{"formula": "InGaP2", "sg": "P3m1", "case": "at 1.5 GPa", "expt.": "Ga0.5In0.5P (alloy, F-43m) at ambient pressure: band gap 1.92 eV (298 K, totally disordered alloy, near 1:1 Ga:In)", "xc": "DFT-PBEsol", "calculated band gap [eV]": 0.7}
{"formula": "ZnNiCu", "sg": "Imma", "xc": "r2SCAN+rVV10", "density of states within about 0.2 eV of the Fermi level [states/eV per atom]": 0.525}
{"formula": "ZnSnTeO6", "sg": "P312", "case": "on the lattice of CdSnTeO6", "xc": "DFT-r2SCAN", "lowest optical phonon at the zone centre (negative if imaginary) [cm⁻¹]": -37.26, "mean electronic relative permittivity": 4.035, "long-wavelength refractive index (mean over directions)": 2.009}
{"formula": "MgZn3Se2Te2", "sg": "Amm2", "xc": "PET-OMAD-S (machine-learned potential)", "formation energy [eV per atom]": -0.6}
{"formula": "Be2Cd3Te5", "sg": "I-4m2", "xc": "DFT-PBEsol", "volume [Å³ per atom]": 29}
{"formula": "Cu2SiSe2Te", "sg": "Imm2", "xc": "DFT (LDA)", "remark": "doubtful: it includes the strain energy of another functional's geometry", "formation energy [eV per atom]": -0.2}
{"formula": "Hf2ScCu3Al6", "sg": "C2/m", "xc": "optPBE-vdW", "formation energy [eV per atom]": -0.4}
{"formula": "Ga5AlP4Sb2", "sg": "Pmm2", "case": "-0.75% biaxial strain in the (001) plane", "xc": "DFT-HSE06", "volume [Å³ per atom]": 23}
{"formula": "RaSnF6", "sg": "R-3", "case": "at 12 GPa", "xc": "vdW-DF-cx", "volume [Å³ per atom]": 13}
{"formula": "Ga2Al", "sg": "P4/mmm", "xc": "SOGGA", "remark": "doubtful", "density of states within about 0.2 eV of the Fermi level [states/eV per atom]": 0.409}
{"formula": "CrMn2Ru", "sg": "Fm-3m", "case": "on the lattice of CrMn2Ni", "xc": "DFT-PBEsol", "remark": "doubtful", "density of states within about 0.2 eV of the Fermi level [states/eV per atom]": 1.165, "mean Fermi velocity [10⁵ m/s]": 2.288, "spin polarisation near the Fermi level [%]": 65.46, "largest spin moment on one atom [μB]": 2.176}
{"formula": "Hg2Ge2P3Sb", "sg": "C2", "xc": "DFT-PBEsol", "formation energy [eV per atom]": 0.1}
{"formula": "Cu2InGaSe3S", "sg": "Cm", "xc": "DFT-HSE06", "hole mass (harmonic mean over directions) [m_e]": 0.286, "energy of mixing from Cu2InGaS4 and Cu2InGaSe4 in the I-42m structure [meV/atom]": 3.504}
{"formula": "Mg3ZnO4", "sg": "R-3m", "case": "-1.5% uniaxial strain along [0001]", "xc": "DFT-r2SCAN", "volume [Å³ per atom]": 9}
{"formula": "CdHgSeTe", "sg": "R3m", "case": "+1% biaxial strain in the (0001) plane", "xc": "DFT-r2SCAN", "strain normal to the (0001) plane [%]": -0.847}
{"formula": "SrPdH4", "sg": "Immm", "xc": "HSEsol", "bulk modulus [GPa]": 40}